DFT results

Crystal, System, Functional, Remark, Reaction entropy change ΔS at 298 K and a pressure of 1 bar [J/(mol K)], ΔZPE of reaction [kJ/mol]
gas-phase protolysis Rh(acac)(cod) + (CH3)3CNH2 → Rh((CH3)3CNH)(cod) + Hacac, "Hacac: acetylacetone (enol), acac: acetylacetonate, cod: 1,5-cyclooctadiene", ωB97X-D3(BJ), -, 13.4, -5.1
the gas-phase protolysis IrCl3 + (CH3)3CNH2 → Ir((CH3)3CNH)Cl2 + HCl, -, ωB97X-D3(BJ), -, -39.7, -10.3
the gas-phase abstraction Ni(tmeda)Cl2 + F → Ni(CH3N(CH2)CH2CH2N(CH3)CH3)Cl2 + HF, tmeda: tetramethylethylenediamine, ωB97X-D3(BJ), spin-contaminated, 15.5, -8.6
the gas-phase protolysis NbH3Cp2 + HCOOH → NbH3(HCOO)Cp + CpH, -, ωB97X-D3(BJ), -, 33.7, -6.8
Zr(N(CH3)2)4(g) + OH(g) → Zr(CH3NCH2)(N(CH3)2)3(g) + H2O(g), -, ωB97X-D3(BJ), -, 6.8, 0.6
gas-phase ligand exchange MoH2(EtCp)2 + AlH3 → MoH3(EtCp) + AlH2(EtCp), -, ωB97X-D3(BJ), -, 88.3, -8.6
the gas-phase silylation InF3 + SiH2Cl2 → In(SiHCl2)F2 + HF, -, ωB97X-D3(BJ), -, -9.1, -0.2
gas-phase oxidative addition Ir(EtCp) + Cl2 → Ir(EtCp)Cl2, -, ωB97X-D3(BJ), -, -173.3, 10.9
the gas-phase ligand exchange Al(CH3)2Cl + SiH(CH3)3 → AlH(CH3)Cl + Si(CH3)4, -, ωB97X-D3(BJ), -, -18.1, -1.1
the gas-phase ligand exchange WO(CH3)F3 + Al(CH3)3 → WO(CH3)2F2 + Al(CH3)2F, -, ωB97X-D3(BJ), -, 1.7, 1.7
the gas-phase ligand exchange IrH(CO)4 + SiH3N(CH3)2 → Ir(N(CH3)2)(CO)4 + SiH4, -, ωB97X-D3(BJ), -, -34.6, -5.8
gas-phase formation of MoF4 and HCl from MoClF3 and HF by protonolysis, -, ωB97X-D3(BJ), -, -1.6, -5.7